Calculated properties

1. Ru2CoPtSi8 (#160): DFT (PBE) (remark: doubtful: it includes the strain energy of another functional's geometry) formation energy from the elements -0.35 eV per atom